DFT results

* 1T-tantalum carbosulfide: DFT-r2SCAN magnetization M 0.00 Bohr magnetons per atom
* cubic TlBiSe$_2$ (thallium bismuth selenide) in Fd$\bar{3}$m, No. 227: r²SCAN+rVV10 magnetization M 0.00 Bohr magnetons per atom
* orthorhombic Ge1 Hf1 Pt1 in Pnma, No. 62: DFT-r2SCAN magnetization M 0.00 Bohr magnetons per atom
* AgHgInS3 in C2221: r²SCAN+rVV10 magnetization M 0.00 Bohr magnetons per atom
* monoclinic Bi2 O1 Se2 in C2/m, No. 12: r²SCAN+rVV10 magnetization M 0.00 Bohr magnetons per atom
* tetragonal Pt6 Sn1 Ti1 in I4/mmm, No. 139: DFT-r2SCAN magnetization M 0.00 Bohr magnetons per atom
* orthorhombic Cu1 Ge3 N4 in Aea2, No. 41: r²SCAN+rVV10 magnetization M 0.00 Bohr magnetons per atom
* triclinic Cu21 O1 Te16 in P1, No. 1: DFT-r2SCAN magnetization M 0.00 Bohr magnetons per atom